Simulation summary

Q: What does DFT-r2SCAN give for IrPt2Zn6 (C2/m)?
A: The shortest Pt–Zn distance is 2.57 angstrom, the shortest Ir–Zn distance is 2.60 angstrom and the nearest-neighbour Zn–Zn distance is 2.63 angstrom.

Task: estimate the DFT-r2SCAN result for tetragonal Zr2N (I41/amd).
Answer: shortest Zr–N distance 2.24 angstrom

Task: estimate the DFT-r2SCAN result for orthorhombic InTh (Pbcm).
Answer: nearest-neighbour In–In distance 3.06 angstrom, shortest Th–In distance 3.17 angstrom and nearest-neighbour Th–Th distance 3.26 angstrom

Task: estimate the r2SCAN+U result for monoclinic Pb2MnAlO8B2 (P21/c).
Answer: shortest B–O distance 1.36 angstrom, shortest Al–O distance 1.85 angstrom, shortest Mn–O distance 1.88 angstrom and shortest Pb–O distance 2.34 angstrom

Task: estimate the r2SCAN+U+rVV10 result for triclinic VSn2KBr8 (P-1).
Answer: shortest V–Br distance 2.52 angstrom, shortest Sn–Br distance 2.75 angstrom and shortest K–Br distance 3.26 angstrom

Task: estimate the DFT-r2SCAN result for monoclinic V2Ba3Li2O7Cl4 (C2/m).
Answer: shortest V–O distance 1.67 angstrom, shortest Li–O distance 1.92 angstrom, shortest Li–Cl distance 2.48 angstrom, shortest Ba–O distance 2.73 angstrom and shortest Ba–Cl distance 3.16 angstrom

Q: What does r2SCAN+rVV10 give for monoclinic Ta2Rb3BS11 (Cc)?
A: The shortest B–S distance is 1.81 angstrom, the nearest-neighbour S–S distance is 2.07 angstrom, the shortest Ta–S distance is 2.21 angstrom and the shortest Rb–S distance is 3.25 angstrom.

Q: What does r2SCAN+rVV10 give for monoclinic EuRaBr4 (C2/c)?
A: The shortest Eu–Br distance is 3.10 angstrom and the shortest Ra–Br distance is 3.37 angstrom.

Task: estimate the DFT-r2SCAN result for orthorhombic Sc2Y5La (Pbam).
Answer: nearest-neighbour Sc–Sc distance 3.31 angstrom, shortest Y–Sc distance 3.44 angstrom, nearest-neighbour Y–Y distance 3.48 angstrom and shortest La–Y distance 3.52 angstrom

Task: estimate the DFT-r2SCAN result for tetragonal IrRhBaAs2 (I-4m2).
Answer: shortest Ir–As distance 2.45 angstrom, shortest Rh–As distance 2.45 angstrom and shortest Ba–As distance 3.43 angstrom

Task: estimate the r2SCAN+rVV10 result for SrPtSb (I41md).
Answer: shortest Pt–Sb distance 2.61 angstrom and shortest Sr–Pt distance 3.42 angstrom

Q: What does r2SCAN+rVV10 give for monoclinic BiSr4Se2I (P2/m)?
A: The shortest Sr–Se distance is 3.10 angstrom, the shortest Sr–Bi distance is 3.27 angstrom and the shortest Sr–I distance is 3.37 angstrom.

Q: What does DFT-r2SCAN give for monoclinic SnKFrO3 (C2/c)?
A: The shortest Sn–O distance is 1.94 angstrom, the shortest K–O distance is 2.65 angstrom and the shortest Fr–O distance is 3.04 angstrom.

Q: What does DFT-r2SCAN give for Ag4GaAl2 (P3m1)?
A: The shortest Ag–Al distance is 2.74 angstrom and the shortest Ag–Ga distance is 2.79 angstrom.

Q: What does r2SCAN+U give for FeV4O12 (P1)?
A: The shortest V–O distance is 1.61 angstrom and the shortest Fe–O distance is 1.95 angstrom.

Q: What does r2SCAN+rVV10 give for K3Ho2ErSe6 (C2/m)?
A: The shortest Er–Se distance is 2.85 angstrom, the shortest Ho–Se distance is 2.86 angstrom and the shortest K–Se distance is 3.26 angstrom.